Computed values

We ran DFT (PBE) on NiBSe in P213 and found that its magnetic moment is 0.00 μB per atom. We ran r2SCAN meta-GGA on AcKF4 in Pmn2_1, orthorhombic and found that its magnetic moment is 0.00 μB per atom.